Calculated properties

InGa5S6 (P3m1), Ge substituting for In, 1 in 4 by HSE06+D3(BJ) (remark: doubtful) => calculated widest band gap in the vicinity of the Fermi level 1.096 eV, net magnetic moment of the simulation cell (spin only) 0.500 μ_B, largest local magnetic moment (spin contribution) 0.103 μ_B
SnSi5 (Cmc21), neutral Sn interstitial, 36-atom cell by WC => electronic density of states near the Fermi level (within about 0.4 eV) 0.200 states/eV per atom
(010) orthorhombic TiRu₃P₂ surface (Pmc2₁, orthorhombic), 13.6 Å film by hybrid DFT (HSE06) (remark: doubtful: it includes the strain energy of another functional's geometry) => specific surface energy 2.48 J/m²
orthorhombic Au₃Cu₅ (Cmmm, orthorhombic) by DFT (r2SCAN) => electronic density of states near the Fermi level (within about 0.4 eV) 0.268 states/eV per atom